DFT results

| Compound | Symmetry | System | Method | Result |
|---|---|---|---|---|
| ordered Rb2In0.5Ga2.5 | Imm2, #44 | - | HSE06 | calculated band gap 0.5 eV |
| HfV2MoO10 (hafnium vanadium molybdenum oxide) | Pmn21, #31 | vanadium-site niobium (Nb_{V}) (site 2 of 2), 1 out of 4 | PBEsol | calculated widest gap near the Fermi level 2.083 eV; calculated gap between filled and empty levels 2.083 eV |